Simulation summary

inverse perovskite InNTi3 by DFT-r2SCAN -> ω_max 617 cm⁻¹, phonon band center 258 cm⁻¹, equivalent Debye temperature for the first phonon frequency moment 496 K, largest phonon band gap 114 cm⁻¹, zero-point vibrational energy (ZPVE) 48.1 meV atom⁻¹, isochoric specific heat capacity (298 K) 0.393 J/g·K